First-principles data

compound; space group; case; functional; remark; result
Ti(0001)-supported Ru3 cluster; -; most favorable lying-down configuration; PBEsol; "includes a change of the slab's own moment; the program warned about an electronic state; the slab's magnetism may be an artefact"; "shortest Ru-Ru distance in the cluster 2.93 Å; shortest distance to a surface Ti atom 2.29 Å; total Hirshfeld spin moment of the cluster 0.0 Bohr magnetons; cluster/support interaction energy with the isolated cluster kept at its adsorbed geometry (positive for attraction) 19.75 eV"
Al₂Pt; Fm-3m; F at a vacancy trap on the Pt sublattice, F coordinated by 2 Al; PBEsol on rescaled r2SCAN geometries; "not checked against measurements; a lower, broken-up form of the interstitial isn't counted"; "interstitial F–vacancy binding energy without zero-point correction (positive = attractive) 2.29 eV; F–vacancy binding energy (relative to interstitial F, positive for attraction, with r2SCAN ZPE correction) 2.30 eV"
AlN(10-10) passivated with one NH₂ group per top-layer Al and one H atom per top-layer N; -; reaction NH2* + aniline → NHPh* + NH3 (surface group's replacement), 0.93 nm² surface cell; HSE06-D3(BJ)//r2SCAN+rVV10; "not checked against measurements; a lower path may exist"; "energy barrier relative to the adsorbed reactants 1.57 eV; ΔETS (vs. separated reactants) 0.87 eV; reverse barrier height measured from the adsorbed product state 0.07 eV"
amorphous InGaZnO4 of low density (4.75 g/cm³); -; "Ga atom (bonded to 4 O; 3.93 Å from the defect) at interstitial H (charge +1; as a hydroxyl; nearest metals Zn at 2.4 Å, In at 2.5 Å, Zn at 2.8 Å, Zn at 2.9 Å and Ga at 3.2 Å)"; LAK on r2SCAN geometries; "such values missed their lab check; a learned potential made the glass; includes a lasting rearrangement of the glass"; C_Q(⁷¹Ga) 17.1 MHz